DFT results

compound & symmetry & theory & volume [Å³ per atom] \\
\hline
Ni2Sr2Sb2N & P-1 & r2SCAN & 21.8 \\